Within harmonic transition-state theory on optB88-vdW//rev-vdW-DF2, the reaction Ti(CH3NCH2)(N(CH3)2)3* → Ti(N(CH3)2)3* + CH3NCH2* on Si-terminated C49-TiSi2(021) (axes a < c < b) (remark: the same calculation in rev-vdW-DF2 missed its lab check on barriers; the saddle has no imaginary mode on a rigid slab; the barrier may be too low, as DFT didn't follow the whole path) is found to have a log10 of the forward rate constant in s⁻¹ at 200 °C of -0.5, a log10 of the forward rate constant in s⁻¹ at 300 °C of 1.8, a log10 of the forward rate constant in s⁻¹ at 400 °C of 3.4 and a log10 of the reverse rate constant in s⁻¹ at 300 °C, per site at unit coverages of 0.3.
Within r2SCAN+rVV10, a MoS<sub>2</sub> monolayer with an F adatom density of 11.5 nm⁻² (in-plane supercell area: 1.40 nm2) (remark: a rebuilt layer, which a real surface needn't reach; its electronic state is in doubt) is found to have a vacuum potential energy step change from the unmodified surface, relative to the deep-slab potential of 0.44 eV.
the gas-phase reaction SiH3Cl + NH3 → SiH2Cl(NH2) + H2 was studied in ωB97M(2)//PBE0-D3(BJ) (remark: not checked against measurements; the barrier from the reactants' complex may be much higher), where its apparent enthalpy barrier of the single step at 298 K, relative to infinitely separated reactants equals 143.9 kJ mol⁻¹.
The reaction SiMe2(nOct)(NMe2) → SiMe2(nOct)* + NMe2* (SiMe2(nOct)(NMe2) = (dimethylamino)dimethyl(octyl)silane) on clean Mo(110) (1.54 nm² periodic slab model) was studied in rev-vdW-DF2//r2SCAN+rVV10 (remark: not checked against measurements), where its reaction energy from the separated reactants to the adsorbed products, with the surface annealed equals -2.35 eV.
Within DD-PBE0 on HSE06 geometries, As on C's site next to a vacancy of C in C (space group Fd-3m) (charge 0, spin 1/2, about C2h symmetry, nucleus: C with 4 C at 1.52 to 1.55 Å, 2.44 Å from the atom with the most spin, mean of 4 alike) is found to have an isotropic HFCC for ¹³C of 7.05 MHz, a ¹³C anisotropic hyperfine parameter b (A∥ = a + 2b) of 2.18 MHz and a local spin population from Voronoi analysis of 0.015 electrons.
Within r²SCAN, a Zn atom (bonded to 4 O; 3.43 Å from the defect) at an O vacancy holding two H (charge +2; as one H on metal and a hydroxyl; the missing O was bonded to 2 In and 1 Ga; nearest metals Ga at 1.7 Å, In at 2.1 Å, Zn at 3.2 Å, In at 3.3 Å and Zn at 3.4 Å) in amorphous In-Ga-Zn oxide (In:Ga:Zn = 5:1:6) (remark: not checked against measurements; a learned potential made the glass; without the cell's charged background, about 0.2 eV higher per unit of positive charge; with the core hole its sign may differ) is found to have an initial-state ΔBE(Zn 1s) vs. the Zn mean in the defect-free film of -0.28 eV and an initial-state ΔBE(Zn 1s) vs. the same atom without the defect of -0.07 eV.
Within transition-state theory on optB88-vdW//r2SCAN+rVV10, the reaction OH* + PhSH → SPh* + H2O (PhSH = benzenethiol) on a-Al<sub>2</sub>O<sub>3</sub> slab with 7.2 surface OH per nm² (cell footprint 1.11 nm², gas pressure set to 10 Pa) (remark: r2SCAN+rVV10 missed its lab check on sticking probabilities; a lower path may exist; one patch of a glass that a learned potential made; the slab has a lower form) is found to have a log10 of the site-normalized net reaction rate in s⁻¹ at 150 °C, with competing channels neglected of 0.1, a log10 of the site-normalized net reaction rate in s⁻¹ at 250 °C, with competing channels neglected of -0.3, a log10 of the site-normalized net reaction rate in s⁻¹ at 350 °C, with competing channels neglected of -0.6 and a log10 of the site-normalized net reaction rate in s⁻¹ at 450 °C, with competing channels neglected of -0.8.
Within r²SCAN, a Zn atom (bonded to 3 O and 1 H; to 4 O without the defect; 1.85 Å from the defect) at an O vacancy holding one H (charge +1; as H on metal; the missing O was bonded to 2 Ga and 1 Zn; nearest metals Ga at 1.8 Å, Zn at 2.0 Å, Ga at 2.8 Å, Zn at 3.2 Å and In at 3.3 Å) in amorphous InGaZnO4 (remark: such values missed their lab check; a learned potential made the glass) is found to have a ⁶⁷Zn NQCC (C_Q) of -31.0 MHz and an electric field gradient asymmetry parameter of 0.89.
Within rev-vdW-DF2, SiH2 adsorbed on Si-terminated TaSi2(10-12) (remark: this method missed its lab check) is found to have an E<sub>f</sub> (vs. SiH<sub>4</sub>(g), H<sub>2</sub>(g)) of -0.85 eV.
Zn<sub>0.67</sub>Mg<sub>0.33</sub>O with 8.33% cation-site Be doping in the layered-hexagonal (h-BN-type) phase, layers held planar (fully relaxed Zn<sub>28</sub>Mg<sub>16</sub>Be<sub>4</sub>O<sub>48</sub> supercell, one special quasi-random structure) was studied in r2SCAN+rVV10, where its Zn effective coordination number equals 4.4, its average bond length of Zn equals 2.016 angstrom, its Mg effective coordination number equals 4.7, its average bond length of Mg equals 2.020 angstrom, its Be effective coordination number equals 3.0 and its average bond length of Be equals 1.656 angstrom.
wurtzite-structure GaN containing 8.33 at.% magnesium and 4.17 at.% tantalum relative to total cations (0 GPa, Ga<sub>42</sub>Mg<sub>4</sub>Ta<sub>2</sub>N<sub>48</sub> quasirandom supercell, single configuration, one polar domain) was studied in PBEsol (remark: not checked against measurements), where its e33 piezoelectric coefficient equals 0.90 C m⁻², its e31 piezoelectric coefficient equals -0.42 C m⁻², its e15 piezoelectric coefficient equals -0.28 C m⁻² and its e<sub>31</sub>,f equals -0.68 C m⁻².
a free-standing (011) slab of polar orthorhombic (Pca21) ZrO<sub>2</sub> with 12 cation layers (polarized along c, with OH⁻ and H⁺ bound to the positive and negative surfaces respectively, each at a coverage of 1 per 38 Å²) was studied in PBEsol on r2SCAN+rVV10 geometries (remark: not checked against measurements), where its E<sub>surf</sub> (mean of both faces, relative to the crystal and free H2O at 0 K) equals 1.1 J/m2, its E<sub>rel</sub> w.r.t. monoclinic P21/c bulk and H<sub>2</sub>O(g) at 0 K equals 259.3 meV per cation and its parent bulk phase energy with the monoclinic (P21/c) bulk set to zero equals 52.3 meV per cation.
Arsenic at a substitutional silicon site at the extrinsic stacking fault on the (111) plane in cubic elemental silicon (Si) (space group #227) (q = 0, impurity together with the carrier it contributes, as at high dopant concentration) was studied in HSE06 on r2SCAN geometries (VASP) (remark: not checked against measurements; the cell has little or no gap), where its segregation energy at the site closest to the fault plane (negative = bound) equals 0.004 eV and its minimum segregation energy among sites near the fault, negative if attractive equals -0.013 eV.
Within r2SCAN + transition-state theory with r2SCAN vibrations, the copper adatom on the aluminum/copper-terminated (001) face of CuAl (C2/m) (most stable ideal bulk termination, β = 125° cell setting) (remark: this method missed its lab check on pure metals' adatoms) is found to have a log10 of the surface-defect hopping diffusivity in cm²/s at 300 °C, transverse to [0-10] of -12.2, a decimal logarithm of the thickness-weighted surface mass diffusivity δD in cm³/s at 100 °C, across [0-10], in the stoichiometric crystal of -37.9, a decimal logarithm of the thickness-weighted surface mass diffusivity δD in cm³/s at 300 °C, across [0-10], in the stoichiometric crystal of -27.8 and a decimal logarithm of the thickness-weighted surface mass diffusivity δD in cm³/s at 400 °C, across [0-10], in the stoichiometric crystal of -25.0.
Within ωB97M-V//ωB97X-D3(BJ), the gas-phase dissociation SbMe → Sb + CH3 (remark: not checked against measurements) is found to have a BDE(0 K) of 2.12 eV.
a free-standing (100)-cut slab of Pbca TiO<sub>2</sub> (brookite) containing 5 layers of metal atoms (indices based on a 9.2 × 5.4 × 5.1 Å unit cell, bare surfaces) was studied in one-shot HSE06 on r2SCAN+rVV10 orbitals and geometries (remark: not checked against measurements), where its E<sub>surf</sub> (mean of both faces) equals 1.0 J/m2.
Within r2SCAN+rVV10//rev-vdW-DF2, the reaction Ru(tmm)(CO)2* → Ru(CO)2* + tmm* on Ru(0001) (tmm: trimethylenemethane) (remark: the same calculation in rev-vdW-DF2 missed its lab check; the saddle has no imaginary mode on a rigid slab) is found to have an activation energy (E<sub>a</sub>) relative to the adsorbed reactant state of 0.51 eV.
cyclo[C(CH<sub>3</sub>)(O)CHCHCHCH]* → CH<sub>3</sub>C(O)CHCHCHCH* on Rh(111) was studied in rev-vdW-DF2 (remark: this method missed its lab check), where its activation energy (E<sub>a</sub>) relative to the adsorbed reactant state equals 0.70 eV.
Within r²SCAN, the 180° domain wall on (10-10) in wurtzite CuBr (the zigzag inversion boundary IDB*) (remark: not checked against measurements) is found to have an areal energy density of the domain wall of 2.2 mJ/m², a Peierls barrier of the domain wall per unit area of 83.2 mJ/m² and a polarization change across the domain wall of 59.3 μC/cm2.
Within ωB97M-V//ωB97X-D3(BJ), the gas-phase dissociative electron attachment e⁻ + Si(NMe2)3(OH) → Si(NMe2)3⁻ + OH (remark: not checked against measurements) is found to have a thermochemical threshold E<sub>th</sub>(0 K) of 4.66 eV.
Within r²SCAN, a Ga dangling bond (backed by three N) with Si in place of the Ga near the interface of SiO2 on the polar faces of GaN (depth 0.6 Å in the GaN, Ga-polar (0001) face against SiO<sub>2</sub>, interface 1) (remark: one site in one model; the same calculation in HSE06 missed its lab check) is found to have a (+2/+1) charge transition level above the VBM of GaN of 1.26 eV and a (+1/0) charge transition level above the VBM of GaN of 2.18 eV.
Within RPBE ΔSCF on r2SCAN+rVV10 geometries, a Cl atom (bonded to 3 Co of the surface; one of 2 alike) of reacted Si(nPr)Cl3 (split into C3H7ClSi (on Co) and 2 × Cl (on Co)) on clean Co(0001) (surface coverage 1.19 nm⁻²) (remark: its lab check passed, but had no case like this; other products may be lower) is found to have a binding energy of the Cl 2p3/2 photoemission line (zero at the Fermi level, calibrated using one measured line) of 198.75 eV.
Within transition-state theory on rev-vdW-DF2//r2SCAN+rVV10, bis(cyclopentadienyl)ruthenium adsorbed on Cu<sub>2</sub>O(100) with 5.6×10¹⁴ cm⁻² bridging OH (copper native oxide model) (1.43 nm² periodic slab model) (remark: not checked against measurements) is found to have an E<sub>a</sub>(molecular desorption, 250 °C) in the Arrhenius rate law of 0.55 eV, a base-10 logarithm of the rate constant for desorption of the intact molecule in s⁻¹ at 150 °C of 9.7, a base-10 logarithm of the rate constant for desorption of the intact molecule in s⁻¹ at 250 °C of 11.0, a base-10 logarithm of the rate constant for desorption of the intact molecule in s⁻¹ at 350 °C of 11.8 and a base-10 logarithm of the rate constant for desorption of the intact molecule in s⁻¹ at 450 °C of 12.4.
hexagonal AuGeY (space group #186) (r2SCAN-relaxed structure) was studied in LAK + Boltzmann transport with a constant relaxation time (remark: the same calculation in r2SCAN missed its lab check on Hall coefficients for a constant mean free path; the mean Hall coefficient's sign depends on the scattering that is assumed; so anisotropic that a polycrystal's value can lie far from the mean), where its ordinary R<sub>H</sub> (B ∥ a, B → 0, 295 K) equals 234 ×10⁻¹⁰ m³/C, its ordinary Hall resistivity per unit field ρ<sub>H</sub>/B at 295 K for weak B along c (negative for electron-like conduction) equals 249 ×10⁻¹⁰ m³/C and its direction-averaged initial slope dρ_H/dB of the ordinary Hall resistivity at 295 K (negative if electron-like) equals 239 ×10⁻¹⁰ m³/C.